When ordered Sn0.6Ge0.4O2 [P21/c] is calculated with r²SCAN, the formation energy is -1.79 eV atom⁻¹.
We ran r2SCAN+rVV10 on Au2Ba3O6 [Pmmm] and found that its formation energy is -1.88 eV atom⁻¹.
When MnCrB [Fddd] is calculated with GGA-PBE, the formation energy is -0.39 eV atom⁻¹.
When Y2In3N5 [P21] is calculated with r²SCAN, the formation energy is -0.74 eV atom⁻¹.
When Na2N2O5 [P1] is calculated with GGA-PBEsol, the formation energy is -0.97 eV atom⁻¹.
When Eu3Pt3Si2P [P-62m] is calculated with r2SCAN+rVV10, the formation energy is -1.14 eV atom⁻¹.
When zinc metagermanate [Aem2] is calculated with r²SCAN, the formation energy is -1.70 eV atom⁻¹.
We ran HSE06 on Zn2CuCsSe3 [P63/mmc] and found that its formation energy is -0.77 eV atom⁻¹.
When ordered Ta0.5Nb1.5BeB [Pmm2] is calculated with r²SCAN, the formation energy is -0.51 eV atom⁻¹.
We ran r²SCAN on Fe3Cu4Cs4S8 [I222] and found that its formation energy is -0.88 eV atom⁻¹.
We ran GGA-PBE on A15 AuZr3 and found that its formation energy is -0.36 eV atom⁻¹.
We ran r²SCAN on MnAg2GeS4 [I-4] and found that its formation energy is -0.52 eV atom⁻¹.